Simulation summary

| formula | space group | method | mean atomic volume [A^3/atom] |
|---|---|---|---|
| ReC2 | P63/mmc | PW91 | 10 |